Calculated properties

transition-state theory on rev-vdW-DF2//r2SCAN+rVV10 predicts that the reaction Ru(tmm)(CO)3 → Ru(tmm)(CO)2* + CO (Ru(tmm)(CO)3 = tricarbonyl(trimethylenemethane)ruthenium) at a full inhibitor layer of (dimethylamino)trimethylsilane (bound by SiMe3(NMe2) + H* → SiC3H9* + C2H7N; 2.0 per nm²) on OH/NH-covered β-Si3N4(0001), with 6.0 OH nm⁻² and 6.0 NH nm⁻² (10 Pa gas pressure, 1.50 nm² cell) (remark: not checked against measurements; a higher saddle may lie on the way; an unconfirmed saddle; the slab has a lower form; with estimated vibrations) has a log10 of the net rate per site in s⁻¹ at 150 °C, ignoring competing reactions of -34.3, a log10 of the net rate per site in s⁻¹ at 250 °C, ignoring competing reactions of -27.8 and a log10 of the net rate per site in s⁻¹ at 350 °C, ignoring competing reactions of -23.3. transition-state theory on HSE06-D3(BJ)//r2SCAN+rVV10 predicts that the reaction O-[C3H9Si]* + MoF6 → O-MoF5* + [C3H9Si]F at a full inhibitor layer of (dimethylamino)trimethylsilane (bound by SiMe3(NMe2) + H* → SiC3H9* + C2H7N; 2.8 per nm²), less one molecule per cell, on amorphous SiO2 film surface with an areal OH density of 4.1/nm² (10 Pa gas pressure, 1.45 nm² cell) (remark: not checked against measurements; an unconfirmed saddle; one patch of a glass that a learned potential made; the separated products may be too high; the slab has a lower form; with estimated vibrations) has a log10 of the net rate per site in s⁻¹ at 250 °C, ignoring competing reactions of -14.6, a log10 of the net rate per site in s⁻¹ at 400 °C, ignoring competing reactions of -11.4 and a log10 of the net rate per site in s⁻¹ at 550 °C, ignoring competing reactions of -9.3. transition-state theory on optB88-vdW//r2SCAN+rVV10 predicts that the reaction O-H* + Hf(OtBu)4 → O-Hf(OtBu)3* + tBuOH (Hf(OtBu)4 = tetrakis(tert-butoxo)hafnium) at a full inhibitor layer of acetylacetone (enol) (bound by Hacac + OH* → C5H7O2* + H2O; 3.3 per nm²) on amorphous HfO2 with 6.7 OH per nm² (1.19 nm² cell, gas at 10 Pa) (remark: not checked against measurements; crowded by its periodic images; from a constrained structure, not a true saddle; one patch of a glass that a learned potential made; the final products' energy is unknown; with estimated vibrations) has a log10 of the net rate per site in s⁻¹ at 150 °C, ignoring competing reactions of -43.9, a log10 of the net rate per site in s⁻¹ at 250 °C, ignoring competing reactions of -37.0 and a log10 of the net rate per site in s⁻¹ at 350 °C, ignoring competing reactions of -32.4. transition-state theory on r2SCAN+rVV10 predicts that the reaction MoCl5 → MoCl4* + Cl* at a full inhibitor layer of HCOOH (bound by HCOOH + OH* → CHO2* + H2O; 4.5 per nm²), less one molecule per cell, on amorphous Al2O3 film surface with an areal OH density of 7.2/nm² (10 Pa gas pressure, 1.11 nm² cell) (remark: not checked against measurements; from a constrained structure, not a true saddle; one patch of a glass that a learned potential made; the product can fall back, so it assumes a further step that takes 1 s; the slab has a lower form; with estimated vibrations) has a log10 of the net rate per site in s⁻¹ at 250 °C, ignoring competing reactions of -20.2, a log10 of the net rate per site in s⁻¹ at 400 °C, ignoring competing reactions of -17.8 and a log10 of the net rate per site in s⁻¹ at 550 °C, ignoring competing reactions of -17.1. transition-state theory on optB88-vdW//r2SCAN+rVV10 predicts that the reaction Mo(NtBu)2(NMe2)2 → Mo(NtBu)(NMe2)2* + NtBu* (Mo(NtBu)2(NMe2)2 = bis(tert-butylimido)bis(dimethylamido)molybdenum) at a full inhibitor layer of pyridine (bound by pyridine → C5H4N* + ½ H2; 4.7 per nm²), less one molecule per cell, on clean (110) surface of tungsten (10 Pa gas pressure, 1.48 nm² cell) (remark: not checked against measurements; from a constrained structure, not a true saddle; the final products' energy is unknown; the inhibitors move aside, over an unknown barrier; with estimated vibrations) has a log10 of the net rate per site in s⁻¹ at 150 °C, ignoring competing reactions of -55.4, a log10 of the net rate per site in s⁻¹ at 250 °C, ignoring competing reactions of -46.1 and a log10 of the net rate per site in s⁻¹ at 350 °C, ignoring competing reactions of -39.7. transition-state theory on optB88-vdW//r2SCAN+rVV10 gives the reaction Ru(dmpd)2 → C14H21Ru* + H* (by C-H scission; Ru(dmpd)2 = bis(2,4-dimethylpentadienyl)ruthenium) at a full inhibitor layer of acetylacetone (enol) (bound by Hacac → C5H7O2* + ½ H2; 2.5 per nm²), less one molecule per cell, on clean (0001) surface of ruthenium (10 Pa gas pressure, 1.57 nm² cell) (remark: not checked against measurements; assumes that the H is carried off; with estimated vibrations) a log10 of the net rate per site in s⁻¹ at 150 °C, ignoring competing reactions of 2.3, a log10 of the net rate per site in s⁻¹ at 250 °C, ignoring competing reactions of 1.4 and a log10 of the net rate per site in s⁻¹ at 350 °C, ignoring competing reactions of 0.7. transition-state theory on optB88-vdW//r2SCAN+rVV10 gives the reaction Hf(NMe2)4 → Hf(NMe2)3* + NMe2* (Hf(NMe2)4 = tetrakis(dimethylamido)hafnium) at a full inhibitor layer of hexanethiol (bound by HexSH → C6H13S* + ½ H2; 6.1 per nm²) on clean (111) surface of copper (10 Pa gas pressure, 1.48 nm² cell) (remark: not checked against measurements; a surface atom is drawn up, over an unknown barrier; from a constrained structure, not a true saddle; its electronic state is in doubt; the final products' energy is unknown; with estimated vibrations) a log10 of the net rate per site in s⁻¹ at 150 °C, ignoring competing reactions of -41.1, a log10 of the net rate per site in s⁻¹ at 250 °C, ignoring competing reactions of -34.3 and a log10 of the net rate per site in s⁻¹ at 350 °C, ignoring competing reactions of -29.6.